First-principles data

Calculations on C(Ga)–Ge(Ga) in GaN with r²SCAN yield a ΔE relative to the closest pair (lowest found, q = +2, d = 4.5 Å) of 0.13 eV.
With r²SCAN, we obtain for paired Bi-on-In and In-on-Bi antisites in perovskite BiInO3 in Pna21 (charge: 0) a defect formation energy E_form of a closely spaced antisite pair of 1.35 eV.
Calculations on Be on B's site next to a vacancy of B in BN in F-43m with r²SCAN (remark: Be_B–v_B(-3) may not be converged; Be_B–v_B can rearrange into a lower defect) yield a binding energy ((Be(B)–V(B))³⁻ from Be(B)¹⁻ + V(B)²⁻, isolated defects minus complex) of -1.12 eV.
With r²SCAN, we obtain for B4OsTm(041) surface in Pbam (terminated by 2 B, with B beneath) an isotropic surface stress f (tensile positive) of 2.9 N/m.